DFT results

SiO2 on the {0001} faces of 4H-SiC, Si vacancy with added 2 H (charge -1; spin moment 1 μB; 3.4 Å into the 4H-SiC from the interface at the Si face (0001) of 4H-SiC; nearest its centre are H at 0.8 Å, H at 0.8 Å and C at 1.9 Å) in a stack; PBEsol on HSE06 geometries (remark: atoms' shifts narrowly missed their lab check; one small model of the interface); defect-induced C 1s core-level binding energy shift (initial-state approximation, mean of 2 atoms at 1.9 Å from the defect centre) -0.79 eV; defect-induced initial-state C 1s CLS of a single atom at 2.3 Å from the centre of the defect -0.27 eV; defect-induced initial-state C 1s CLS of a single atom at 2.4 Å from the centre of the defect -1.67 eV; average initial-state Si 2p BE shift due to the defect for the 2 atoms in the lower-valued of 2 groups 2.9 Å from its center -0.46 eV; defect-induced initial-state Si 2p binding-energy shift averaged over 2 atoms 2.9 Å from the defect center (higher-valued of 2 site types at that distance) -0.42 eV; defect-induced initial-state C 1s CLS of a single atom at 3.0 Å from the centre of the defect -0.20 eV
SiO2 film on the Si(110) substrate, O atom (bonded to 2 Si at 1.64 to 1.67 Å with an angle of 141°; 2.6 Å from the defect's centre; 0.4 Å into the Si from the interface) at a Si vacancy (charge 0; 2.9 Å into the Si from the interface) in a stack; HSE (remark: one small model of the interface); IAO partial charge on O in the ground state -0.90 e